| compound | symmetry | system | theory | result |
|---|---|---|---|---|
| cubic NiAlGe | F4̄3m | uniaxially strained by +2.4% along [110] | LDA | D(E) averaged from about 0.2 eV below to about 0.2 eV above E_F 0.334 states/eV per atom; mean magnitude of the group velocity on the Fermi surface 8.902 10⁵ m/s; E_strained − E_unstrained 4.204 meV per atom; σ (uniaxial, tension positive) 4.020 GPa |
| rhombohedral niobium disulfide | R3̄m | (0001) plane strained biaxially by -1.5% | optB88-vdW | D(E) averaged from about 0.2 eV below to about 0.2 eV above E_F 0.590 states/eV per atom; mean magnitude of the group velocity on the Fermi surface 4.348 10⁵ m/s; E_strained − E_unstrained 4.986 meV per atom; mean in-plane stress σ_∥ (positive = tensile) -2.823 GPa |
| rhombohedral CuSn₂ | R3̄m | lattice parameters set to AuSn₂ values | r2SCAN+rVV10 | D(E) averaged from about 0.2 eV below to about 0.2 eV above E_F 0.451 states/eV per atom; unscreened plasma energy averaged over polarisation directions 8.238 eV; ab-plane unscreened plasma frequency 8.884 eV; unscreened plasma frequency along c 6.763 eV; directionally averaged resistivity–mean free path product 9.113 10⁻¹⁶ Ω m²; (ρλ)_ab 7.918 10⁻¹⁶ Ω m² |
| tetragonal Co₂HfSi₂ | I4/mmm | [100], [001] shear strain component = +2.4% | HSE06 | D(E) averaged from about 0.2 eV below to about 0.2 eV above E_F 0.285 states/eV per atom; E_strained − E_unstrained 3.175 meV per atom; shear stress 3.284 GPa |
| trigonal In₂GaN₂As | P3m1 | [11̄00], [112̄0] shear strain component = +3% | TASK | D(E) averaged from about 0.2 eV below to about 0.2 eV above E_F 0.060 states/eV per atom |
| rhombohedral Nb₂V₃Al | R3̄m | - | HSE06 | D(E) averaged from about 0.2 eV below to about 0.2 eV above E_F 0.742 states/eV per atom |
| hexagonal Sc₂TeSe | P6̄m2 | uniaxially strained by +3% along [0001] | LDA | D(E) averaged from about 0.2 eV below to about 0.2 eV above E_F 0.796 states/eV per atom; mean magnitude of the group velocity on the Fermi surface 2.995 10⁵ m/s; σ (uniaxial, tension positive) 2.254 GPa |
| BaAu2Ga2 | I4/mmm | - | LDA (VWN) | D(E) averaged from about 0.2 eV below to about 0.2 eV above E_F 0.573 states/eV per atom |
| Mg4IrPtIn2 | P-6m2 | - | PBEsol | D(E) averaged from about 0.2 eV below to about 0.2 eV above E_F 0.509 states/eV per atom; modulus of rigidity (Hill average) 31.54 GPa; VRH-averaged elastic modulus E 84.89 GPa; C11 161.8 GPa; C12 107.5 GPa; C13 39.58 GPa |
| cubic Cu₃SbS₄ | P4̄3m | lattice parameters set to Cu₃AsS₄ values | PBEsol | D(E) averaged from about 0.2 eV below to about 0.2 eV above E_F 0.225 states/eV per atom |
| tetragonal Ti₄Cr | I4/m | - | r2SCAN+rVV10 | D(E) averaged from about 0.2 eV below to about 0.2 eV above E_F 1.291 states/eV per atom |
| orthorhombic Mo₃RhAl₄ | Cmmm | - | SCAN | D(E) averaged from about 0.2 eV below to about 0.2 eV above E_F 0.545 states/eV per atom |